First-principles data

- bare AlN(10-10), ordered monolayer of the thiol C12H23F3S (R-SH → RS* + H*, R = 12,12,12-trifluorododecyl, H* on a surface anion), 3.24 molecules per nm², 1 per cell: optB88-vdW on rev-vdW-DF2 geometries (remark: not checked against measurements) reaction energy per molecule (from the uncoated surface and the gas, negative if favourable) -4.43 eV
- clean Nb(110), ordered monolayer of the carboxylic acid C19H38O2 (R-COOH → RCOO* + ½ H2, R = octadecyl), areal density 3.72 nm⁻², 2-molecule supercell: BEEF-vdW on rev-vdW-DF2 geometries (remark: not checked against measurements; a carboxylate has bent over, and binds through its carbon too) reaction energy per molecule (from the uncoated surface and the gas, negative if favourable) -3.89 eV
- bare β-Ga2O3(010), ordered monolayer of the amine C12H27N (R-NH2 → RNH2*, R = dodecyl), 1.46 molecules per nm², 1 per cell: rev-vdW-DF2 (remark: not checked against measurements; the uncoated surface has a lower, rebuilt form) reaction energy per molecule (from the uncoated surface and the gas, negative if favourable) -2.90 eV, reaction energy per area (from the uncoated surface and the gas, negative if favourable) -4.2 eV/nm²
- bare Al(111), ordered monolayer of the thiol C2H6S (R-SH → RS* + ½ H2, R = ethyl), 4.15 molecules per nm², 2 per cell: optB88-vdW on rev-vdW-DF2 geometries (remark: not checked against measurements; a thicker slab binds a little more weakly) reaction energy per molecule (from the uncoated surface and the gas, negative if favourable) -1.35 eV